Within ωB97M-V/SMD//B3LYP-D4, the third transition state in the aqueous cleavage of the Si-O bond of Si(OSiH3)3-OSiH3 (a cluster model of SiO2) by water (3 further explicit waters, in pure water, associative path; at this point: Si-O breaks and H transfer) is found to have a Si-O Wiberg bond order (bond to the leaving group) of 0.42, an IAO charge on the central Si atom of 1.85 e and an IAO partial charge of the leaving oxygen atom of -0.91 e.